| Formula | Symmetry | System | expt. | Method | Remark | Result |
|---|---|---|---|---|---|---|
| AlB₄ | P6/mmm | - | - | r2SCAN | - | atomic volume 8 Å³/atom |
| ZnNi2O3 | P-3m1 | - | - | HSE06 | - | calculated bandgap energy 3.8 eV |
| GdCuO2 | R-3m | - | - | r²SCAN+U | - | net spin moment 0.0 μ_B/atom |
| SiBCP | R3m | - | - | r²SCAN+rVV10 | - | net spin moment 0.0 μ_B/atom |
| GeCl₃(011̄2) surface | R3̄c | - | - | r²SCAN+rVV10 | perhaps lowered by a distortion | specific surface energy 0.1 J/m^2 |
| Co₃Pt | Pmmn | - | - | phonons alone in PBEsol, with the spins held in order, at 300 K | - | intrinsic (phonon-limited) resistivity ρ at 300 K 3.92 μΩ-cm; electron MFP for e-ph scattering ℓ_e-ph(300 K) 42.6 nm |
| Y₂WO₆ | P2₁2₁2₁ | - | Y2WO6 (P2/c): formation enthalpy = -2929 kJ/mol | a learned potential, on a structure that the potential relaxed and DFT didn't | - | V_MLIP (MLIP-relaxed geometry, not DFT-relaxed) 13.24 Å³/atom; formation energy from a machine-learning potential on its own relaxed structure without DFT relaxation -3.330 eV atom⁻¹; MLIP energy above competing phases (MLIP-relaxed structure, no DFT relaxation) 24 meV atom⁻¹ |
| TlCu2SbS4 | Ama2 | - | - | HSE06 | - | calculated minimum direct band gap 1.64 eV; calculated band gap with SOC 1.61 eV; crystal density 4.08 g/cm3; decomposition energy ΔE_d (compound minus competing phases) 143 meV atom⁻¹ |
| ZnWO3F2 | Pmma | no spin | - | r²SCANh | - | atomic volume 14 Å³/atom |
| Fe₄Ni₃Cu | I4/mmm | - | - | r2SCAN | - | atomic volume 11 Å³/atom |
| FeRhO₃ | C2/m | - | - | r²SCAN+U | - | atomic volume 11 Å³/atom |
| Na₂As | I4/mcm | - | - | r²SCAN, for the best-conducting or the mean polarisation | - | photon energy at which the imaginary part of the interband dielectric function reaches 1 (highest-conductivity polarization or polarization average) 3.69 eV; energy ħω_pl of the lowest plasma resonance (highest-conductivity or mean polarisation) 3.15 eV |
| Hf₅Ge₃B | P6₃/mcm | - | - | r2SCAN | - | net spin moment 0.0 μ_B/atom |
| Bi(CO₃)F | Amm2 | - | - | rev-vdW-DF2 | - | atomic volume 13 Å³/atom |
| BaSeO₃ | R3m | - | - | r²SCAN, harmonic | - | lowest zone-center optical phonon frequency from r2SCAN (imaginary modes shown as negative) 101 1/cm; highest Γ-point phonon frequency without LO-TO splitting (r2SCAN) 752 1/cm; r2SCAN frequency of the softest cell-doubling mode (imaginary shown as negative) -41 1/cm; r2SCAN most negative phonon frequency (0 if no imaginary modes) -41 1/cm; highest lattice vibrational frequency from the r2SCAN meta-GGA 787 1/cm |
| As₂O₃ | R3c | - | As2O3 (phase not stated): formation enthalpy = -157 kcal/mol (298 K) | r2SCAN | - | E_form -1.2 eV atom⁻¹ |
| Zr₂MoTc₃ | P6₃/mmc | spin-orbit: if heavy | - | isotropic Eliashberg theory in r²SCAN | - | isotropic Eliashberg T_c 18.9 K |
| CdMn5Al4As4Se6 | R3m | - | - | r2SCAN | - | net spin moment 0.0 μ_B/atom |
| K3SbSeS3 | R3c | - | - | r²SCAN+rVV10 | - | net spin moment 0.0 μ_B/atom |
| BeSiSe₃ | Cc | - | - | r2SCAN | - | atomic volume 22 Å³/atom |
| Pt₄Ge₃As₂Te₃ | R3 | - | - | r²SCAN+rVV10 | - | E_form -0.5 eV atom⁻¹ |
| rhombohedral perovskite HgTiO₃ | R3̄c | - | - | r2SCAN | - | atomic volume 11 Å³/atom |
| TiTaN₂ | P6₃/mmc | start: r²SCAN | - | G₀W₀@r²SCAN | - | G0W0 electron lifetime at 2 eV 1.9 fs; G0W0 electron inelastic mean free path at 2 eV 0.5 nm; G0W0 hole lifetime at 2 eV 7.6 fs; G0W0 hole inelastic mean free path at 2 eV 3.6 nm; G0W0 electron inelastic mean free path at 5 eV 0.5 nm |
| ScIrSe₃ | P2₁/c | non-spin-polarized | - | r²SCAN+rVV10 | - | atomic volume 21 Å³/atom |
| Hf₂Ti₃RhSb₃ | P6₃/mcm | - | - | PBEsol | - | E_form -0.5 eV atom⁻¹ |
| K₂Hf₃O₆(O₂) | P2₁/m | - | - | r²SCAN0 | - | net spin moment 0.0 μ_B/atom |
| K₂BaYSe₃Br | P2₁/m | - | - | r2SCAN | - | E_form -2.1 eV atom⁻¹ |
| BaCa₂P₂ | P3̄m1 | - | - | r²SCAN+rVV10 | - | net spin moment 0.0 μ_B/atom |
| Nb2VMo2ReAl2 | C2 | - | - | r2SCAN | - | atomic volume 15 Å³/atom |
| Fe(OH)F(112̄0) surface | R3m | - | - | r²SCAN+rVV10 | - | IP 3.4 eV |
| V₅PS₃ | Cm | - | - | r²SCAN, from the Fermi surface | - | average unscreened plasma frequency 1.77 eV |
| B₂OS₂ | P3̄m1 | temperature: 300 | - | Boltzmann equation in the hybrid HSE06+D3 | - | orientationally averaged κ_ph at T = 300 K from the BTE with HSE06 force constants 50.87 W/mK; LTC in the most thermally resistive direction at 300 K from the phonon Boltzmann equation at the HSE06 level 6.95 W/mK; HSE06 Boltzmann-transport lattice thermal conductivity anisotropy (highest/lowest direction) at 300 K 10.48; mean frequency-normalised phonon linewidth at 300 K from HSE06 Boltzmann transport 1.00 %; coherence fraction κ_C/κ_L at 300 K (HSE06, BTE) 0.00 % |